Relaxed structures from a DFT study of Ga on Si's site near the interface of SiO2 on the polar faces of GaN

They can include metastable forms and reference structures, such as a clean host or a free molecule. Learned potentials proposed many of the starting structures, and made any amorphous part.

A periodic cell (Ga80H6N75O73Si32, charge -1), relaxed in r2SCAN:
266
Lattice="11.4786 0 0 -0.4415 11.4701 0 0.483 -0.349 25.1699" pbc="T T T"
N 2.303 8.86 0.433
N 8.476 7.217 0.475
N 4.598 11.124 0.607
N 9.383 4.195 0.7
N 6.255 4.894 0.747
N 3.226 5.745 0.721
N 0.123 6.491 0.724
N 5.421 8.018 0.681
N 10.713 9.578 0.827
N 7.725 10.362 0.828
N 1.892 0.473 0.85
N 10.315 1.201 0.91
N 7.197 1.934 0.901
N 1.012 3.479 0.857
N 4.111 2.735 0.977
Ga 4.077 9.355 1.22
Ga 8.019 5.454 1.264
Ga 1.884 7.073 1.277
Ga 10.256 7.748 1.258
Ga 7.208 8.554 1.315
Ga 1.032 10.101 1.328
Ga 6.763 0.119 1.393
Ga 3.721 0.893 1.365
Ga 8.976 2.444 1.445
Ga 11.124 4.75 1.373
Ga 5.001 6.214 1.38
Ga 0.566 1.713 1.512
Ga 5.882 3.198 1.534
Ga 2.764 4.009 1.453
Ga 9.453 10.899 1.499
N 10.243 7.779 3.245
N 4.085 9.32 3.216
N 6.745 0.123 3.347
N 3.672 0.894 3.338
N 11.14 4.727 3.325
N 8.051 5.503 3.255
N 4.979 6.261 3.317
N 1.894 7.05 3.254
N 7.184 8.54 3.269
N 1.017 10.075 3.283
N 0.578 1.68 3.427
N 8.943 2.442 3.392
N 5.861 3.197 3.445
N 2.761 3.983 3.382
N 9.408 10.849 3.419
Ga 0.114 6.526 3.916
Ga 8.495 7.267 3.946
Ga 5.407 8.054 3.933
Ga 2.343 8.819 3.943
Ga 1.907 0.378 3.984
Ga 10.28 1.174 4.034
Ga 7.181 1.902 4.023
Ga 4.077 2.68 4.021
Ga 0.992 3.477 4.012
Ga 9.365 4.245 3.972
Ga 6.306 5.003 3.996
Ga 3.211 5.777 3.97
Ga 10.736 9.544 3.956
Ga 7.625 10.314 3.984
Ga 4.535 11.079 3.973
N 1.883 0.371 5.932
N 0.984 3.455 5.937
N 9.356 4.24 5.918
N 6.284 5.001 5.94
N 3.219 5.761 5.912
N 0.117 6.517 5.882
N 8.481 7.274 5.905
N 5.408 8.048 5.898
N 2.339 8.824 5.895
N 10.736 9.552 5.903
N 7.613 10.314 5.934
N 4.528 11.081 5.927
N 10.272 1.16 5.973
N 7.156 1.909 5.954
N 4.064 2.682 5.966
Ga 11.134 4.725 6.545
Ga 1.897 7.041 6.532
Ga 10.252 7.783 6.538
Ga 9.395 10.812 6.55
Ga 6.73 0.12 6.593
Ga 3.64 0.878 6.589
Ga 0.583 1.662 6.583
Ga 8.921 2.445 6.551
Ga 5.843 3.212 6.581
Ga 2.739 3.988 6.573
Ga 8.036 5.502 6.604
Ga 4.973 6.28 6.61
Ga 7.159 8.539 6.603
Ga 4.096 9.305 6.603
Ga 1.008 10.067 6.602
N 6.727 0.122 8.539
N 3.626 0.874 8.534
N 0.589 1.647 8.534
N 8.896 2.436 8.472
N 5.824 3.219 8.525
N 2.702 3.993 8.505
N 11.123 4.7 8.483
N 1.918 7.045 8.454
N 10.233 7.777 8.478
N 9.406 10.799 8.486
N 8.009 5.485 8.558
N 4.975 6.287 8.572
N 7.151 8.538 8.566
N 4.098 9.306 8.552
N 1.002 10.063 8.571
Ga 10.246 1.156 9.024
Ga 0.143 6.516 9.003
Ga 4.027 2.703 9.085
Ga 9.35 4.201 9.142
Ga 7.139 1.924 9.157
Ga 0.961 3.44 9.199
Ga 3.199 5.758 9.193
Ga 8.482 7.261 9.2
Ga 2.345 8.788 9.235
Ga 10.716 9.524 9.194
Ga 7.643 10.329 9.173
Ga 4.516 11.085 9.21
Ga 1.887 0.365 9.258
Ga 6.238 4.983 9.268
Ga 5.392 8.06 9.322
N 10.206 1.165 10.896
N 0.199 6.516 10.862
N 3.958 2.73 10.965
N 7.104 1.93 11.105
N 9.335 4.176 11.076
N 3.213 5.733 11.104
N 7.705 10.351 11.106
N 0.882 3.404 11.214
N 8.483 7.221 11.162
N 2.368 8.784 11.162
N 10.717 9.464 11.19
N 4.509 11.125 11.155
N 1.894 0.357 11.319
N 6.188 4.951 11.285
N 5.396 8.106 11.33
Ga 11.094 4.825 11.586
Ga 6.758 0.126 11.74
Ga 0.409 1.54 11.722
Ga 8.899 2.388 11.683
Ga 5.695 3.103 11.734
Ga 10.316 7.583 11.672
Ga 9.496 10.881 11.66
Ga 3.728 1.007 11.752
Ga 2.701 3.979 11.806
Ga 7.999 5.419 11.794
Ga 1.876 6.977 11.791
Ga 7.236 8.58 11.847
Ga 1.003 9.956 11.918
Ga 4.876 6.297 11.978
Ga 4.022 9.43 12.013
O 10.621 6.009 13.031
O 10.982 0.326 13.17
O 4.919 2.019 13.201
H 2.719 3.873 13.329
H 1.7 6.704 13.28
O 8.909 1.917 13.442
O 6.235 11.101 13.457
O 8.209 5.202 13.586
O 7.635 8.81 13.608
O 0.933 9.32 13.631
O 4.695 6.472 13.804
O 3.45 9.988 13.794
Si 9.828 0.868 14.246
Si 9.65 5.487 14.228
Si 7.181 10.167 14.372
Si 2.205 9.262 14.627
O 8.557 11.023 14.716
Si 5.012 2.403 14.8
O 5.996 3.727 14.822
O 10.253 4.149 14.881
O 2.794 7.833 15.101
Si 3.822 6.594 15.155
O 2.859 5.288 15.329
O 9.706 6.697 15.293
O 3.527 2.742 15.359
O 10.55 1.597 15.495
O 5.627 1.245 15.698
O 6.266 9.855 15.672
O 1.015 3.332 15.756
Si 10.909 3.117 15.932
Si 2.528 3.854 15.97
O 7.333 5.933 15.99
Si 6.763 4.39 16.09
O 1.703 9.888 16.069
Ga 5 10.999 16.09
Si 8.57 6.938 16.394
O 4.716 6.767 16.544
O 7.927 3.392 16.597
O 8.382 8.536 16.556
O 10.668 9.938 16.752
O 5.651 4.46 17.277
Si 0.706 9.71 17.333
O 10.33 3.332 17.45
Si 9.191 9.684 17.37
O 4.006 10.689 17.529
O 2.682 3.991 17.555
O 8.243 10.991 17.558
Si 5.261 5.936 17.842
O 9.109 6.455 17.841
Si 8.778 3.224 17.975
O 0.763 8.255 18.116
O 1.039 10.86 18.451
O 8.467 1.827 18.708
O 6.59 6.454 18.671
Si 8.027 0.282 18.845
O 6.436 0.118 18.918
Si 2.757 4.838 18.91
O 4.078 5.781 18.926
O 9.505 9.219 18.899
Si 4.847 -0.23 18.986
Si 8.12 5.974 19.028
O 8.323 4.36 19.053
O 1.473 5.819 19.088
O 4.096 1.182 19.323
Si 1.053 7.348 19.448
Si 1.25 -0.139 19.992
O 2.895 3.673 20.008
O 4.056 10.059 20.071
O 2.318 8.012 20.209
Si 9.482 10.128 20.245
O 8.175 11.075 20.204
O 1.718 1.382 20.283
Si 3.181 2.111 20.3
O 8.614 6.635 20.412
O 10.728 11.148 20.363
O 11.239 7.225 20.464
Si 2.877 9.349 20.933
O 1.649 10.401 21.009
Si 9.803 7.404 21.204
O 9.498 8.99 21.384
O 3.994 2.223 21.692
O 5.367 0.049 22.346
O 3.238 8.913 22.464
O 9.695 6.794 22.741
Si 4.857 1.487 22.82
O 5.744 8.965 23.408
O 4.928 4.463 23.516
O 11.063 4.615 23.54
O 1.109 7.662 23.512
O 6.077 2.241 23.589
O 9.797 2.243 23.61
O 8.378 4.431 23.625
O 2.337 5.057 23.561
O 7.002 6.579 23.628
O 1.134 1.206 23.737
O 7.804 -0.24 23.79
O 4.301 6.905 23.796
Si 2.285 8.71 23.779
O 8.357 8.651 23.789
Ga 5.615 10.704 23.788
O 9.932 10.667 23.816
Ga 0.773 5.91 23.937
Si 8.567 7.063 23.886
O 1.656 10.217 23.861
O 3.713 1.047 23.957
Si 9.802 3.78 24.047
Ga 6.619 4.012 23.974
Ga 10.869 0.906 24.109
Si 3.789 5.385 24.095
Si 5.757 7.56 24.08
Si 8.464 10.179 24.227
Si 2.324 0.292 24.262
H 7.646 1.555 25.045
H 1.508 3.074 25.004
H 11.141 9.348 24.98
H 4.668 2.412 25.132

A periodic cell (Ga80H6N75O73Si32, charge +2, net moment 1 μB), relaxed in r2SCAN:
266
Lattice="11.4786 0 0 -0.4415 11.4701 0 0.483 -0.349 25.1699" pbc="T T T"
N 2.331 8.858 0.402
N 8.513 7.233 0.501
N 4.621 11.141 0.579
N 9.427 4.213 0.698
N 3.276 5.747 0.718
N 0.166 6.486 0.709
N 5.441 8.044 0.664
N 1.91 0.473 0.827
N 1.048 3.481 0.844
N 6.317 4.975 0.773
N 10.738 9.581 0.824
N 7.747 10.382 0.83
N 10.335 1.203 0.889
N 7.229 1.967 0.858
N 4.145 2.745 0.895
Ga 4.094 9.379 1.204
Ga 3.74 0.91 1.324
Ga 8.098 5.478 1.315
Ga 1.919 7.079 1.261
Ga 10.31 7.753 1.254
Ga 7.237 8.579 1.319
Ga 1.058 10.101 1.315
Ga 6.789 0.152 1.367
Ga 9.011 2.457 1.431
Ga 2.799 4.006 1.437
Ga 11.171 4.754 1.376
Ga 5.025 6.261 1.409
Ga 0.585 1.718 1.489
Ga 5.912 3.232 1.465
Ga 9.482 10.908 1.49
N 1.936 7.067 3.242
N 10.291 7.793 3.241
N 4.123 9.343 3.201
N 6.783 0.152 3.321
N 3.708 0.921 3.3
N 11.186 4.744 3.325
N 8.104 5.522 3.273
N 5.018 6.287 3.328
N 7.224 8.559 3.266
N 1.058 10.09 3.272
N 0.613 1.699 3.407
N 8.985 2.464 3.377
N 5.9 3.225 3.387
N 2.804 3.999 3.363
N 9.449 10.867 3.409
Ga 0.159 6.543 3.908
Ga 8.545 7.293 3.941
Ga 5.449 8.084 3.921
Ga 2.383 8.837 3.925
Ga 10.776 9.564 3.938
Ga 4.574 11.111 3.936
Ga 1.945 0.402 3.95
Ga 10.319 1.193 4.018
Ga 7.219 1.934 3.989
Ga 4.126 2.703 3.986
Ga 1.036 3.489 3.995
Ga 9.417 4.258 3.973
Ga 6.351 5.018 3.976
Ga 3.245 5.793 3.955
Ga 7.664 10.344 3.958
N 1.928 0.403 5.905
N 7.205 1.943 5.926
N 4.115 2.714 5.939
N 1.031 3.48 5.928
N 9.409 4.263 5.919
N 6.337 5.021 5.921
N 3.26 5.785 5.905
N 0.168 6.54 5.885
N 8.538 7.297 5.9
N 5.461 8.072 5.887
N 2.384 8.847 5.892
N 10.781 9.577 5.891
N 7.664 10.345 5.911
N 4.577 11.116 5.898
N 10.319 1.187 5.962
Ga 6.786 0.155 6.549
Ga 3.683 0.913 6.543
Ga 8.969 2.469 6.535
Ga 2.785 4.007 6.545
Ga 11.184 4.748 6.533
Ga 1.941 7.062 6.514
Ga 10.304 7.811 6.523
Ga 4.153 9.34 6.549
Ga 9.445 10.842 6.529
Ga 0.627 1.688 6.562
Ga 5.893 3.236 6.555
Ga 8.087 5.524 6.587
Ga 5.024 6.295 6.562
Ga 7.222 8.571 6.563
Ga 1.047 10.106 6.559
N 6.796 0.159 8.503
N 3.67 0.916 8.497
N 0.641 1.685 8.526
N 8.952 2.465 8.465
N 5.877 3.246 8.507
N 2.75 4.022 8.493
N 11.175 4.733 8.489
N 5.028 6.295 8.539
N 1.964 7.074 8.473
N 10.296 7.809 8.477
N 7.229 8.57 8.529
N 4.176 9.344 8.519
N 1.047 10.115 8.546
N 9.467 10.83 8.475
N 8.063 5.513 8.553
Ga 10.299 1.186 9.013
Ga 0.17 6.538 8.986
Ga 7.194 1.956 9.133
Ga 4.084 2.735 9.057
Ga 9.401 4.226 9.133
Ga 3.269 5.767 9.133
Ga 2.403 8.866 9.1
Ga 7.704 10.363 9.145
Ga 4.584 11.155 9.118
Ga 1.94 0.415 9.228
Ga 1.008 3.471 9.188
Ga 6.298 5 9.242
Ga 8.545 7.29 9.175
Ga 5.489 8.062 9.206
Ga 10.767 9.56 9.181
N 10.265 1.197 10.893
N 4.004 2.778 10.937
N 0.243 6.548 10.896
N 7.147 1.965 11.086
N 9.389 4.211 11.077
N 3.257 5.779 11.118
N 8.555 7.25 11.139
N 2.454 8.875 11.101
N 7.771 10.382 11.082
N 4.566 11.194 11.078
N 0.931 3.442 11.22
N 5.511 8.083 11.227
N 10.798 9.491 11.2
N 1.956 0.402 11.329
N 6.222 4.984 11.287
Ga 1.96 7.083 11.391
Ga 11.13 4.836 11.635
Ga 4.224 9.425 11.611
Ga 6.833 0.165 11.726
Ga 0.454 1.575 11.713
Ga 8.945 2.415 11.673
Ga 5.739 3.126 11.728
Ga 10.35 7.631 11.7
Ga 9.548 10.912 11.666
Ga 3.788 1.062 11.753
Ga 2.743 3.982 11.797
Ga 8.047 5.457 11.77
Ga 7.331 8.618 11.828
Ga 1.065 10.033 11.898
Ga 4.946 6.332 11.957
O 10.709 6.04 13.092
O 10.956 0.278 13.186
O 4.912 2.006 13.166
H 2.814 3.969 13.317
O 8.879 1.886 13.406
O 6.13 10.953 13.355
O 8.234 5.29 13.553
O 7.642 8.778 13.6
O 1.196 9.246 13.56
O 4.507 6.711 13.748
Si 9.774 0.835 14.243
Si 9.657 5.522 14.252
Si 7.098 10.117 14.367
O 3.444 10.291 14.506
O 8.45 11.027 14.691
Si 4.973 2.347 14.794
O 5.957 3.682 14.83
Si 2.136 9.456 14.838
O 10.186 4.145 14.889
Si 3.848 6.529 15.187
O 3.476 2.757 15.295
O 2.799 5.303 15.264
O 9.673 6.705 15.347
O 2.673 7.832 15.364
O 10.51 1.578 15.473
O 6.156 9.818 15.62
O 5.529 1.155 15.657
O 0.957 3.34 15.712
Ga 4.701 10.859 15.841
Si 10.849 3.096 15.927
Si 2.47 3.839 15.929
O 7.321 5.801 16.013
Si 6.732 4.271 16.134
H 2.14 7.634 16.156
O 1.358 9.807 16.182
Si 8.507 6.851 16.448
O 7.871 3.252 16.628
O 4.703 6.678 16.558
O 8.161 8.414 16.632
O 10.369 9.877 16.784
O 5.599 4.368 17.303
O 10.286 3.279 17.45
Si 8.904 9.607 17.435
Si 0.357 9.655 17.44
O 2.63 4.051 17.497
O 3.915 10.605 17.457
O 7.939 10.887 17.6
Si 5.237 5.835 17.895
O 9.077 6.381 17.888
Si 8.743 3.119 18.001
O 0.568 8.163 18.098
O 0.719 10.78 18.541
O 8.454 1.728 18.742
O 6.558 6.354 18.709
Si 4.663 -0.205 18.875
Si 7.81 0.251 18.883
Si 2.666 4.83 18.896
O 4.018 5.734 18.943
O 6.216 0.267 18.971
O 9.315 9.182 18.954
O 3.786 1.165 19.125
O 8.281 4.264 19.067
O 1.402 5.829 19.075
Si 8.093 5.874 19.07
Si 0.937 7.332 19.468
O 2.706 3.633 19.958
Si 0.992 -0.171 20.073
O 3.876 10.158 20.054
O 1.449 1.369 20.244
Si 2.924 2.05 20.169
O 2.194 8.064 20.17
O 7.921 10.996 20.24
Si 9.248 10.085 20.307
O 8.565 6.512 20.474
O 11.153 7.224 20.497
O 10.488 11.106 20.495
Si 2.737 9.4 20.912
O 1.479 10.416 21.061
Si 9.717 7.366 21.23
O 9.299 8.921 21.42
O 3.755 2.051 21.562
O 5.507 0.084 22.277
O 3.184 8.965 22.434
Si 4.681 1.393 22.651
O 9.721 6.801 22.787
O 5.893 2.291 23.323
O 5.694 8.959 23.366
O 11.153 4.552 23.519
O 1.153 7.59 23.476
O 9.769 2.235 23.636
O 5.011 4.346 23.58
O 8.497 4.506 23.587
O 2.405 4.966 23.564
O 1.12 1.193 23.716
O 7.019 6.531 23.659
O 4.382 6.809 23.728
O 7.802 -0.242 23.79
O 8.269 8.628 23.833
Si 2.259 8.7 23.757
O 9.925 10.637 23.798
Ga 5.619 10.699 23.782
O 3.696 0.884 23.863
Ga 0.84 5.854 23.925
Si 8.617 7.066 23.933
O 1.542 10.162 23.884
Ga 6.758 4.504 24.007
Ga 10.853 0.887 24.083
Si 9.871 3.774 24.05
Si 3.837 5.324 24.108
Si 5.763 7.577 24.076
Si 2.27 0.236 24.244
Si 8.46 10.171 24.23
H 7.736 1.584 25.003
H 4.687 2.435 25.049
H 1.534 3.086 24.99
H 11.168 9.355 24.978

A periodic cell (Ga80H6N75O73Si32, charge +3), relaxed in r2SCAN:
266
Lattice="11.4786 0 0 -0.4415 11.4701 0 0.483 -0.349 25.1699" pbc="T T T"
N 2.3 8.854 0.435
N 8.462 7.213 0.498
N 4.595 11.124 0.6
N 9.382 4.194 0.703
N 6.251 4.898 0.743
N 3.227 5.742 0.718
N 0.119 6.487 0.716
N 5.41 8.023 0.677
N 1.893 0.472 0.848
N 10.708 9.571 0.831
N 7.722 10.366 0.844
N 10.317 1.196 0.906
N 7.197 1.938 0.894
N 1.012 3.479 0.853
N 4.107 2.729 0.955
Ga 10.253 7.742 1.242
Ga 4.07 9.356 1.206
Ga 3.72 0.889 1.345
Ga 8.019 5.449 1.259
Ga 1.878 7.071 1.257
Ga 7.2 8.557 1.308
Ga 1.028 10.099 1.312
Ga 6.76 0.123 1.377
Ga 8.979 2.442 1.427
Ga 2.764 4.007 1.434
Ga 11.124 4.749 1.356
Ga 4.998 6.221 1.368
Ga 0.567 1.713 1.493
Ga 5.878 3.199 1.511
Ga 9.454 10.898 1.488
N 10.255 7.779 3.245
N 4.094 9.323 3.217
N 6.754 0.126 3.342
N 3.682 0.896 3.332
N 11.152 4.728 3.325
N 8.062 5.5 3.258
N 4.989 6.262 3.316
N 1.903 7.051 3.252
N 7.192 8.54 3.273
N 1.026 10.076 3.283
N 0.588 1.683 3.423
N 8.956 2.442 3.388
N 5.87 3.197 3.432
N 2.772 3.982 3.375
N 9.421 10.85 3.418
Ga 3.221 5.776 3.948
Ga 0.126 6.527 3.899
Ga 8.511 7.266 3.931
Ga 5.419 8.056 3.918
Ga 2.354 8.819 3.927
Ga 10.748 9.543 3.942
Ga 1.918 0.379 3.965
Ga 10.294 1.173 4.022
Ga 7.195 1.903 4.003
Ga 4.09 2.68 4.001
Ga 1.005 3.478 3.997
Ga 9.381 4.244 3.959
Ga 6.319 5 3.977
Ga 7.639 10.316 3.963
Ga 4.548 11.081 3.955
N 1.902 0.38 5.925
N 7.18 1.915 5.944
N 1.007 3.461 5.94
N 9.381 4.244 5.917
N 6.308 5.001 5.931
N 3.235 5.763 5.907
N 0.137 6.52 5.883
N 8.51 7.275 5.9
N 5.43 8.049 5.898
N 2.357 8.828 5.898
N 10.756 9.557 5.902
N 7.639 10.321 5.923
N 4.55 11.089 5.923
N 10.295 1.164 5.972
N 4.085 2.691 5.959
Ga 8.944 2.451 6.539
Ga 11.155 4.734 6.533
Ga 1.912 7.044 6.507
Ga 10.274 7.792 6.529
Ga 9.416 10.821 6.542
Ga 6.758 0.128 6.568
Ga 3.658 0.889 6.564
Ga 0.602 1.669 6.574
Ga 5.865 3.215 6.56
Ga 2.761 3.992 6.559
Ga 8.058 5.508 6.59
Ga 4.991 6.276 6.576
Ga 7.19 8.548 6.572
Ga 4.117 9.313 6.577
Ga 1.022 10.082 6.583
N 6.773 0.128 8.523
N 3.654 0.89 8.518
N 0.623 1.659 8.534
N 8.932 2.444 8.467
N 5.856 3.217 8.511
N 2.731 4.001 8.517
N 11.157 4.708 8.49
N 1.946 7.045 8.453
N 10.276 7.787 8.483
N 7.206 8.546 8.538
N 9.443 10.804 8.489
N 8.043 5.493 8.553
N 4.998 6.267 8.553
N 4.14 9.31 8.552
N 1.03 10.083 8.565
Ga 10.282 1.161 9.023
Ga 0.169 6.518 8.998
Ga 7.179 1.93 9.141
Ga 4.069 2.706 9.071
Ga 9.384 4.205 9.138
Ga 4.561 11.12 9.149
Ga 0.988 3.442 9.202
Ga 6.279 4.971 9.25
Ga 3.227 5.763 9.17
Ga 8.527 7.268 9.19
Ga 5.468 8.029 9.228
Ga 2.36 8.803 9.165
Ga 10.753 9.535 9.206
Ga 7.684 10.334 9.168
Ga 1.923 0.385 9.258
N 10.249 1.178 10.895
N 0.25 6.523 10.872
N 3.995 2.741 10.96
N 7.143 1.94 11.086
N 9.38 4.19 11.074
N 3.243 5.748 11.127
N 2.406 8.804 11.13
N 7.753 10.357 11.113
N 4.556 11.15 11.118
N 0.916 3.419 11.241
N 8.534 7.241 11.151
N 5.494 8.05 11.241
N 10.782 9.476 11.218
N 1.945 0.39 11.315
N 6.231 4.945 11.259
Ga 11.12 4.839 11.624
Ga 4.16 9.363 11.588
Ga 6.812 0.153 11.739
Ga 8.935 2.401 11.684
Ga 5.743 3.108 11.741
Ga 1.913 7.013 11.746
Ga 10.354 7.599 11.695
Ga 9.542 10.901 11.684
Ga 3.771 1.024 11.795
Ga 0.438 1.546 11.752
Ga 2.737 3.974 11.776
Ga 8.034 5.439 11.777
Ga 7.298 8.591 11.857
Ga 1.064 10.024 11.932
Ga 4.949 6.272 11.979
O 10.663 6.059 13.05
O 10.998 0.335 13.176
O 4.94 2.009 13.178
H 2.792 3.905 13.321
H 1.74 6.86 13.288
O 8.901 1.899 13.422
O 6.221 11.098 13.434
O 8.225 5.277 13.555
O 7.567 8.819 13.636
O 1.166 9.521 13.654
O 4.783 6.427 13.785
Si 9.648 5.543 14.245
Si 9.832 0.88 14.258
Si 7.158 10.201 14.408
O 3.424 10.527 14.545
O 8.556 11.026 14.697
Si 4.999 2.436 14.79
O 6.024 3.72 14.786
Si 2.253 9.441 14.844
O 10.216 4.176 14.859
O 2.975 7.975 14.882
Si 3.867 6.644 15.105
O 2.791 5.402 15.211
O 3.504 2.872 15.258
O 9.686 6.75 15.304
O 10.556 1.63 15.481
O 5.528 1.259 15.712
O 0.99 3.405 15.697
O 6.192 9.954 15.674
Ga 4.673 10.956 15.847
Si 10.889 3.158 15.925
Si 2.486 3.963 15.908
O 7.337 5.906 15.975
Si 6.758 4.372 16.093
O 1.555 9.659 16.274
Si 8.538 6.935 16.42
O 4.69 6.777 16.522
O 7.901 3.361 16.606
O 8.263 8.521 16.584
O 10.526 9.925 16.824
O 5.603 4.465 17.234
O 10.312 3.358 17.436
Si 9.046 9.663 17.436
O 2.657 4.136 17.477
Si 0.511 9.632 17.489
O 3.997 10.703 17.522
O 8.089 10.963 17.588
Si 5.24 5.936 17.836
O 9.092 6.458 17.858
Si 8.766 3.215 17.983
O 0.547 8.187 18.246
O 6.572 6.442 18.65
O 0.901 10.805 18.551
O 8.482 1.814 18.715
Si 7.949 0.303 18.887
Si 2.725 4.877 18.9
O 4.052 5.811 18.918
Si 4.793 -0.198 18.981
O 6.355 0.216 19.002
O 8.294 4.35 19.049
Si 8.097 5.962 19.041
O 9.377 9.211 18.962
O 1.437 5.818 19.162
O 3.965 1.174 19.282
Si 0.969 7.32 19.552
O 2.85 3.659 19.936
Si 1.144 -0.139 20.075
O 3.997 10.091 20.075
O 2.239 8.055 20.242
O 8.089 11.087 20.246
O 1.6 1.401 20.294
Si 3.07 2.103 20.268
Si 9.376 10.116 20.315
O 8.565 6.602 20.442
O 10.64 11.11 20.485
O 11.195 7.178 20.596
Si 2.818 9.383 20.953
O 1.621 10.464 21.087
Si 9.733 7.38 21.253
O 9.392 8.959 21.436
O 3.9 2.189 21.662
O 5.462 0.103 22.294
O 3.225 8.958 22.483
Si 4.803 1.491 22.769
O 9.662 6.773 22.792
O 5.709 8.966 23.396
O 4.928 4.47 23.495
O 11.072 4.577 23.537
O 1.115 7.634 23.506
O 9.76 2.219 23.64
O 5.996 2.286 23.551
O 8.383 4.432 23.624
O 2.327 5.019 23.571
O 6.974 6.553 23.648
O 1.132 1.207 23.742
O 7.787 -0.237 23.813
O 4.285 6.895 23.783
O 8.293 8.637 23.833
Si 2.265 8.702 23.777
O 9.918 10.648 23.83
Ga 5.602 10.702 23.776
O 3.724 0.946 23.914
Ga 0.762 5.89 23.908
Si 8.536 7.052 23.914
O 1.584 10.185 23.899
Si 9.8 3.765 24.041
Ga 6.629 4.073 23.954
Ga 10.863 0.891 24.082
Si 3.771 5.379 24.09
Si 5.738 7.561 24.07
Si 8.447 10.171 24.236
Si 2.303 0.262 24.251
H 7.67 1.553 25.037
H 1.504 3.078 24.998
H 11.138 9.345 24.983
H 4.669 2.407 25.109
